DFT results

DFT-PBEsol gives the band of the O-H stretch of hydrogen-bonded OH bonded to Si (one mode per cell) at the reacting site before the step O-HfCl3* + NH3 → O-HfCl2(NH2)* + HCl (earlier: HfCl4 binds at O-H and loses Cl as HCl) on α-cristobalite SiO2(101) with 4.9 single silanols per nm² (1.6 nm² cell) (remark: such values missed their lab check in r2SCAN+rVV10) a band position (harmonic approximation) of 3441 cm⁻¹.